Computed values

Within DFT-PBEsol, the Sn(Sb) defect (site 2 of 2) in ordered ScAs₀.₂₅Sb₀.₇₅ (No. 65) (substituted fraction x = 1/12) is found to have a substitutional energy of 1.09 eV.
Within mBEEF, In substituting for Tl in Tl2AlF5 (Cmcm) (1 in 8) (remark: doubtful: it includes the strain energy of another functional's geometry) is found to have a substitutional energy of 0.53 eV.
Within r2SCAN+SOC, the Hg(Cd) defect in sodium cadmium antimonide (NaCdSb) (No. 129) (substituted fraction x = 1/8) is found to have a substitutional energy of 0.43 eV.
Within DFT (r2SCAN), the Zn(Ga) defect (4-fold site) in strontium gold gallium germanide (Sr₂Au₄Ga₃Ge) (No. 21) (substituted fraction x = 1/9) is found to have a substitutional energy of 0.11 eV.
The In(Sn) defect (site 5 of 6) in Sn₃Ge₃Si (No. 8) (substituted fraction x = 1/18) was studied in vdW-DF3-opt1 (remark: doubtful: it includes the strain energy of another functional's geometry), where its substitutional energy equals 0.10 eV.
In substituting for Zn in LaPdZnGe2 (I-4m2) (1 in 5) was studied in optPBE-vdW, where its substitutional energy equals 0.64 eV.
The S(O) defect in barium scandium zirconium oxide (Ba₂ScZrO₆) (No. 225) (substituted fraction x = 1/18) was studied in hybrid DFT (HSE06) (remark: doubtful: it includes the strain energy of another functional's geometry), where its substitutional energy equals 2.58 eV.
Within r2SCAN+SOC, the Zn(Ge) defect in ordered W₀.₆Mo₀.₄Ge₀.₄Si₁.₆ (No. 12) (substituted fraction x = 1/6) (remark: doubtful: it includes the strain energy of another functional's geometry) is found to have a substitutional energy of 0.28 eV.